Computed values

r²SCAN predicts that Al6Tc(001) (#63) (outermost layer half a plane of Al, subsurface Al) has a half the trace of the surface stress tensor (tensile positive) of 0.6 N/m.
r²SCAN+rVV10 predicts that SrBaSeS(21-34) (#160) (outermost layer SrBaSeS, subsurface SrBaSeS) has an average surface formation energy of 0.71 J/m², a filled surface-state level above E_v of 0.15 eV and a directionally averaged mean tensile surface stress f of 0.4 N/m.